r²SCAN run on intermetallic Sr₃Au₉In₂ (Immm, no. 71) finished: states at Fermi level with spin-orbit coupling = 0.35 per eV per atom
r²SCAN run on intermetallic V₂NiPt₃ (Pmm2, no. 25) finished: states at Fermi level with spin-orbit coupling = 0.64 per eV per atom, cohesive energy with spin-orbit coupling = 5.40 eV/atom
r²SCAN run on intermetallic Ti₆WCo₅ (Cmmm, no. 65) finished: states at Fermi level with spin-orbit coupling = 0.48 per eV per atom, cohesive energy with spin-orbit coupling = 5.20 eV/atom
r²SCAN run on radium americium molybdenum oxide (Ra₃Am₂MoO₉) (P3̄m1, no. 164) finished: states at Fermi level with spin-orbit coupling = 0.49 per eV per atom
r²SCAN run on intermetallic Sr₂AuGa₄Al₃ (P4̄m2, no. 115) finished: states at Fermi level with spin-orbit coupling = 0.26 per eV per atom
r²SCAN run on Fe2IrSi (F-43m) finished: states at Fermi level with spin-orbit coupling = 0.39 per eV per atom, cohesive energy with spin-orbit coupling = 5.42 eV/atom
r²SCAN run on intermetallic HfZrPd (P4/mmm, no. 123) finished: states at Fermi level with spin-orbit coupling = 0.57 per eV per atom
r²SCAN run on PtGe2 (Pnnm) finished: states at Fermi level with spin-orbit coupling = 0.32 per eV per atom